Calculated properties

| Crystal | Symmetry | Method | Result |
|---|---|---|---|
| Au5 Cr2 Ir1 | I4/mmm, #139 | r²SCAN | density of states within about 0.4 eV of the Fermi level 0.562 states/eV per atom; spin polarisation near the Fermi level 67.26 %; highest zone-centre vibration of the computed cell 203.4 cm⁻¹; largest spin moment on one atom 3.829 μB; energy of mixing from CrIr3 and CrAu3 in the Pm-3m structure 117.0 meV/atom |
| Cu1 Hf1 Pd1 Rh1 | Pmmm, #47 | DFT-LDA | density of states within about 0.2 eV of the Fermi level 0.218 states/eV per atom; mean Fermi velocity 3.442 10⁵ m/s |